Simulation summary

| Formula | Symmetry | Theory | Shear modulus μ [GPa] | Young's modulus [GPa] |
|---|---|---|---|---|
| Sr3ONF | Imm2, orthorhombic | r2SCAN | 47 | 117 |